Computed values

According to DFT (r2SCAN), YMg4Ag2 (P42/mnm) has a main component Vzz of the EFG tensor at Y of -0.86 ×10²¹ V/m², an asymmetry parameter of the electric field gradient at Y of 0.53, a main component Vzz of the EFG tensor at Mg of 0.66 ×10²¹ V/m², an asymmetry parameter of the electric field gradient at Mg of 0.34, an absolute value of the nuclear quadrupole coupling constant of magnesium of 3.16 MHz and a highest pure quadrupole resonance frequency of magnesium of 0.929 MHz.

At the DFT (r2SCAN) level, HfTiCoCu (F-43m) shows an imaginary part of the interband dielectric function at 3 eV of 12 and an imaginary part of the interband dielectric function at 5 eV of 12.

According to DFT (r2SCAN), BaZn5Ga7 (Imm2) has a real part ε1 of the complex permittivity for 633 nm light of -33 and an Im(ε) at 633 nm of 31.

At the hybrid DFT (HSE06) level, Y2Sc2CBr4Cl (C2/m) shows a computed bandgap energy of 0.00 eV.

At the r2SCAN+rVV10 shifted to the HSE06 gap level, MgHgSn2As4 (I-4) shows a computed absorption onset energy minus bandgap of 0.09 eV, a direct absorption edge (α = 10 μm⁻¹) of 1.78 eV, a direct absorption coefficient at 589 nm of 36 per μm and an ideal solar conversion efficiency of a 0.5 micron thick PV cell without phonon-assisted absorption of 11.7 %.

According to DFT (r2SCAN), Pt5TlAs (P4/mmm) has an absorption cross section per particle volume (C_abs/V) for a small sphere immersed in water, 400 to 700 nm of 13 μm²/μm³ and an absorption cross section per particle volume (C_abs/V) for a small sphere immersed in water, 700 to 1350 nm of 2.8 μm²/μm³.

At the r2SCAN+U level, NaNi(CO3)2 (R-3) shows a main component Vzz of the EFG tensor at Na of -0.88 ×10²¹ V/m², an asymmetry parameter of the electric field gradient at Na of 0.00, an absolute value of the nuclear quadrupole coupling constant of sodium of 2.21 MHz, a highest pure quadrupole resonance frequency of sodium of 1.11 MHz, a main component Vzz of the EFG tensor at Ni of 0.02 ×10²¹ V/m² and a main component Vzz of the EFG tensor at C of 2.97 ×10²¹ V/m².

At the r2SCAN+rVV10 level, SnF2 (C2/m) shows an energy above the ground-state hull of 46 meV/atom, an E_coh of 4.15 eV per atom, a theoretical density of 5.03 g/cm3 and an E_form (SOC) of -2.389 eV per atom. In experiments on SnF2 (C2/c), the cohesive energy is 3.81 eV per atom (heats of formation) and the formation enthalpy is -648.5 kJ/mol, or -2.24 eV/atom (298.15 K). In experiments on SnF2 (monoclinic, C2/c), the density is 4.78 g/cm³ (292 K).

At the DFT (r2SCAN) level, YMg5Pt2 (Immm) shows a bulk elastic modulus of 71 GPa.

At the r2SCAN+U level, Na2MoF5 (C2/c) shows a Bader partial charge averaged over Na sites of 0.91 e, a Bader partial charge averaged over Mo sites of 2.16 e and a Bader partial charge averaged over F sites of -0.80 e.

At the DFT (r2SCAN) level, Hf2TiN3 (Immm) shows a ρλ product along the least favorable axis of 18.7 ×10⁻¹⁶ Ω m².

According to DFT (r2SCAN), Hf5MnRh4 (P4/mmm) has an electronic DOS at the Fermi energy of 0.59 per eV per atom.

At the r2SCAN+rVV10 level, Yb(H2PO2)3 (C2/m) shows an average atomic basin volume of ytterbium from Bader analysis of 12.2 Å^3, an average atomic basin volume of hydrogen from Bader analysis of 9.8 Å^3, an average atomic basin volume of phosphorus from Bader analysis of 4.9 Å^3 and an average atomic basin volume of oxygen from Bader analysis of 18.0 Å^3.

According to DFT (r2SCAN), VMo5Cr4 (P4/mmm) has an interband ε2 averaged over 800–2500 nm of 45.

At the r2SCAN+rVV10 level, LuBiTe3 (R3m) shows an energy above the ground-state hull of 23 meV/atom, an E_coh of 3.82 eV per atom, a theoretical density of 7.57 g/cm3 and an E_form (SOC) of -0.846 eV per atom.

According to r2SCAN+rVV10, K2BaZn2S4 (C2/m) has a b-axis hole mass mh,b of 0.45 m0, a hole mass 13° off the ab-plane normal of 6.9 m0 and an effective mass of holes at 13° to the a-axis of 13 m0.

At the r2SCAN+rVV10 level, C15H21NO3 (P21) shows a b-axis hole mass mh,b of 25 m0.

At the DFT (r2SCAN) level, YSc3Pt4 (P4/mmm) shows a volume of 18.6 A^3/atom.

According to DFT (r2SCAN), ScPtIn4 (Cmcm) has a real part ε1 of the complex permittivity for 633 nm light of -2.6 and an Im(ε) at 633 nm of 33.

At the hybrid DFT (HSE06) level, Na2PbHgF8 (P2/m) shows a computed Eg (direct) of 4.41 eV, a computed electronic band gap Eg with SOC included of 3.97 eV and a computed lowest direct bandgap including spin-orbit interaction of 4.30 eV.

At the r2SCAN+rVV10 level, AuSn3Se4 (I4/mmm) shows an imaginary part of the interband dielectric function at 0.5 eV of 44, an imaginary part of the interband dielectric function at 0.75 eV of 17, an imaginary part of the interband dielectric function at 1 eV of 11, an imaginary part of the interband dielectric function at 1.25 eV of 17, an imaginary part of the interband dielectric function at 1.5 eV of 25 and an imaginary part of the interband dielectric function at 2 eV of 37.

At the DFT (r2SCAN) level, AlW4S8 (F-43m) shows an unscreened Drude ħω_p of 1.04 eV, an absorptance averaged over the solar spectrum in the opaque limit of 69 %, a daylight transmittance of a 10 nm film of 47 % and an interband ε2 averaged over 800–2500 nm of 1.1.

At the DFT (r2SCAN) level, C10H14 (P21/c) shows a r2SCAN band gap without spin-orbit coupling of 4.13 eV.

According to r2SCAN+U, KMn8O16 (P-1) has a volume of 11.1 A^3/atom.

According to DFT (r2SCAN), Pt2Zn (I4/mmm) has a plasma frequency of 7.59 eV, an rms Fermi velocity ⟨v_F²⟩^(1/2) of 9.27 ×10⁵ m/s, a product of resistivity and mean free path of 7.99 ×10⁻¹⁶ Ω m², a plasma frequency along the direction where it is lowest of 6.33 eV, a highest plasma frequency ωp in any direction of 8.14 eV and a best-axis ρλ of 6.84 ×10⁻¹⁶ Ω m².

At the DFT (r2SCAN) level, InVO4 (C2/m) shows a main component Vzz of the EFG tensor at In of -12.5 ×10²¹ V/m², an asymmetry parameter of the electric field gradient at In of 0.35, an absolute value of the nuclear quadrupole coupling constant of indium of 233 MHz, a highest pure quadrupole resonance frequency of indium of 38.4 MHz, a main component Vzz of the EFG tensor at V of 3.41 ×10²¹ V/m² and an asymmetry parameter of the electric field gradient at V of 0.66.

According to DFT (r2SCAN), Sc5NiPd4 (P4/mmm) has a first-neighbor distance r(Sc–Ni) of 2.76 angstrom and a first-neighbor distance r(Sc–Pd) of 2.84 angstrom.

At the DFT (r2SCAN) level, YTiIr (P4/nmm) shows a ρλ product along the least favorable axis of 14.3 ×10⁻¹⁶ Ω m².

According to DFT (r2SCAN), the 155Gd Mössbauer spectrum of BaGd2Mn2O7 (P42/mnm) has a Gd isomer shift relative to the SmPd3 source of 0.54 mm/s, a Mössbauer quadrupole coupling of gadolinium of -5.34 mm/s, a main component Vzz of the EFG tensor at Gd of -12.1 ×10²¹ V/m² and an asymmetry parameter of the electric field gradient at Gd of 0.87.

At the r2SCAN+rVV10 level, Cs2AgAmI6 (Fm-3m) shows a computed bandgap energy of 0.00 eV.

At the DFT (r2SCAN) level, Hf2FePdBi2 (I-42d) shows an average atomic basin volume of hafnium from Bader analysis of 16.0 Å^3, an average atomic basin volume of iron from Bader analysis of 16.6 Å^3, an average atomic basin volume of palladium from Bader analysis of 21.9 Å^3 and an average atomic basin volume of bismuth from Bader analysis of 27.4 Å^3.

According to r2SCAN+rVV10 shifted to the HSE06 gap, C24H36F3NO2 (P1) has a refractive index at 589 nm in a direction 53° from the a axis of 1.56, a 589 nm refractive index for polarization 29° off the c-axis of 1.65 and a refractive index at 589 nm in a direction 45° from the a axis of 1.66.